Simulation summary

orthorhombic Zn2Ni3La in No. 63, (110) surface, 6.1 Å thick film by WC (remark: doubtful: it includes the strain energy of another functional's geometry) -> surface energy 1.73 J/m²
NiAl2 in I4/mmm, (100) surface, 4.0 Å film by DFT-LDA (remark: doubtful: it includes the strain energy of another functional's geometry) -> surface energy 1.67 J/m²
cubic RhFe2Ti in No. 216, (110) surface, 4.2 Å thick film by PET-OMat-S (machine-learned potential) -> surface energy 2.01 J/m²
Zr2TiAu in P4/mmm, (110) surface, 4.4 Å film by BEEF-vdW (remark: doubtful: it includes the strain energy of another functional's geometry) -> surface energy 1.59 J/m²